Computed values

compound; functional; remark; log10 of the reverse rate constant in s⁻¹ at 300 °C, per site at unit coverages
Ru(10-15): SiH3OC(CH3)(CHC(CH3)(O))* -> SiH2OC(CH3)(CHC(CH3)(O))* + H*; harmonic transition-state theory on r2SCAN+rVV10//rev-vdW-DF2; "the same calculation in rev-vdW-DF2 missed its lab check on barriers; it probably has a faster way to split; no saddle, as the path falls straight to the products; a reactant or product has no intact minimum"; -21.6
decomposition of adsorbed COOH to adsorbed CO2 and adsorbed H on the silicon-terminated (10-11) face of hexagonal MoSi2; harmonic transition-state theory on RPBE//rev-vdW-DF2; -; 5.1
the reaction AlBr2* → AlBr* + Br* on Mo(321); harmonic transition-state theory on r2SCAN+rVV10//rev-vdW-DF2; "the same calculation in rev-vdW-DF2 missed its lab check on barriers; no saddle, as the path falls straight to the products; a reactant or product has no intact minimum"; 4.9